Calculated properties

## SrGeSe3 in C2/m, monoclinic, (001) slab, 18.8 Å thick
r2SCAN+D3(BJ) results
remark: doubtful: it includes the strain energy of another functional's geometry
surface energy: 0.31 J/m²

## IrGaO4 in I4_1md, tetragonal, neutral vacant Ir site, cell size N_atoms = 24
r²SCAN results
mean outward shift of the defect site's first shell of neighbours: 0.146 Å
largest shift of a host atom: 0.257 Å